Task: estimate the r2SCAN meta-GGA result for monoclinic YTaP2O12S [Cc].
Answer: S 3p electron count per atom (filled states) 1.2, occupied S 3p band center relative to the valence band maximum -6.99 eV, O 2p electron count per atom (filled states) 4.9 and occupied O 2p band center relative to the valence band maximum -3.17 eV

Q: What does r2SCAN meta-GGA give for LuAlO3 [Pnma]?
A: The average Lu Bader charge is 2.21 e, the average Al Bader charge is 2.59 e and the average O Bader charge is -1.60 e.